formula & space group & case & functional & remark & result \\
\hline
clean (10$\bar{1}$0) facet of AlN & - & ordered monolayer of the thiol C12H10S (R-SH → RS* + H*, R = biphenyl-4-yl, H* on a surface anion) & rev-vdW-DF2 & not checked against measurements; a small difference, which magnifies errors & incremental reaction energy per added molecule (2.59 → 3.24 nm⁻², negative if exothermic) -4.0 eV; incremental reaction energy per added molecule (3.24 → 4.32 nm⁻², negative if exothermic) -3.2 eV \\
diamond cubic Si & Fd$\bar{3}$m & sulfur–nitrogen defect pair (S$_{\mathrm{Si}}$–N$_{\mathrm{i}}$), charge 0, spin 1/2, about Cs symmetry, nucleus: Si with 4 Si at 2.35 to 2.36 Å, 3.87 Å from the atom with the most spin & DD-PBE0 on HSE06 geometries & the cell is far too small for this state & Voronoi spin population of the atom 0.009 electrons \\
gaseous OsF2 & - & name: osmium difluoride & G0W0@ωB97X-D3(BJ)//ωB97X-D3(BJ) & not checked against measurements & ionization energy of occupied level 13, counted from the highest, degenerate levels grouped 36.3 eV \\
(0001) face of bare ruthenium & - & ordered monolayer of the carboxylic acid C19H38O2 (R-COOH → RCOO* + ½ H2, R = octadecyl), 1-molecule cell, 3.97 molecules/nm² & rev-vdW-DF2 & this kind of calculation missed its lab check; such changes were mostly too negative & work function difference (coated minus uncoated) -1.71 eV \\